Formula, Space group, System, Method, WF [eV]
SnZn2Sc2, P4/mbm, "(1 0 0)-oriented surface, 6.8 Å slab", r2SCAN, 3.52